* TaTi₂NbO₈ (Pmmm): optB86b-vdW (remark: doubtful: it includes the strain energy of another functional's geometry) mixing enthalpy with respect to Pmmm TaNb₃O₈ and Pmmm TaTi₃O₈ -10.61 meV per atom